DFT results

According to LDA, ordered Si0.5Ge2.5N4 (I-4, #82) has an enthalpy of mixing ΔH_mix from the I-43d end members Si3N4 and Ge3N4 of 1.336 meV/atom.